First-principles data

binary-encounter-Bethe (BEB) theory on G0W0 levels//ωB97X-D3(BJ) run on gaseous Cr(OAc)3, name: tris(acetato)chromium (remark: not checked against measurements) finished: total electron-impact ionization cross section at 12 eV = 0.319 Å², total electron-impact ionization cross section at 15 eV = 2.16 Å², total electron-impact ionization cross section at 20 eV = 7.25 Å², total electron-impact ionization cross section at 30 eV = 15.6 Å², total electron-impact ionization cross section at 50 eV = 23.7 Å², total electron-impact ionization cross section at 70 eV = 26.3 Å²
binary-encounter-Bethe (BEB) theory on G0W0 levels//ωB97X-D3(BJ) run on gaseous MoO2Cl2(OH2), name: aquadichlorodioxomolybdenum (remark: not checked against measurements) finished: total electron-impact ionization cross section at 12 eV = 0.0361 Å², total electron-impact ionization cross section at 15 eV = 1.55 Å², total electron-impact ionization cross section at 20 eV = 5.12 Å², total electron-impact ionization cross section at 30 eV = 10.2 Å², total electron-impact ionization cross section at 50 eV = 14.7 Å², total electron-impact ionization cross section at 70 eV = 16.0 Å²